Simulation summary

Calculations on tetragonal Ag₂CoMnO₄ (I4̄m2, no. 119) with PET-OMat-S (machine-learned potential) yield a bulk modulus B0 of 130 GPa.

With LAK, we obtain for alpha-ThSi2-type LaSi₂ (I4₁/amd, no. 141) an electronic density of states near the Fermi level (within about 0.2 eV) of 0.441 states/eV per atom.

Calculations on trigonal In₄Te₂SeS (P3m1, no. 156) with PET-OMat-S+D3(BJ) (machine-learned potential) yield a C44 of 8.37 GPa and a Poisson's ratio from the Hill-averaged bulk and shear moduli of 0.298.

With HSE06@PBE, we obtain for trigonal GeO₂ (P3̄m1, no. 164) a theoretical Eg of 4.71 eV. In experiments on GeO2 (rutile, P42/mnm), the band gap is 4.68 eV.

With GGA-PBE, we obtain for tetragonal Mn₂Pd₃Ni₃ (P4̄m2, no. 115) an a of 3.751 Å, a lattice parameter c of 7.568 Å, a ρ_calc of 9.440 g/cc and a mean nearest-neighbour (NN) spacing of 2.616 Å.

With LDA, we obtain for cubic NbFeCoSi (F4̄3m, no. 216) (+3% uniaxial strain parallel to [110]) an electronic density of states near the Fermi level (within about 0.2 eV) of 0.422 states/eV per atom, a mean carrier speed at the Fermi energy of 2.088 10⁵ m/s, a spin polarization near EF of 50.13 % and a maximum site-projected spin moment of 1.113 μ_B.

Calculations on trigonal Se with PBE+D3(BJ) yield a relative energy E_rel (reference: C2/m structure) of -97.98 meV/atom.

With GGA-PBE, we obtain for orthorhombic ScNbO₄ (Cmmm, no. 65) an a of 6.703 Å, a b lattice parameter of 6.919 Å, a lattice parameter c of 3.134 Å, a ρ_calc of 4.612 g/cc, a mean nearest-neighbour (NN) spacing of 2.009 Å and a d_min(Sc–first shell) of 2.091 Å.

Calculations on monoclinic W₂Mo₅ (C2/m, no. 12) with r²SCAN yield a d_min(W–first shell) of 2.733 Å and a maximum distance from W to its first-shell neighbors of 2.743 Å.

With PW91, we obtain for orthorhombic AuAg₃In₃Ga (Amm2, no. 38) an electronic density of states near the Fermi level (within about 0.2 eV) of 0.322 states/eV per atom.

Calculations on rhombohedral Ge₂Bi₂Te₅ (R3m, no. 160) with PBE0 yield a theoretical Eg of 0.87 eV.

Calculations on orthorhombic TaNbO₄ (Cmmm, no. 65) with GGA-PBEsol yield a volume of 11.7 Å³/atom.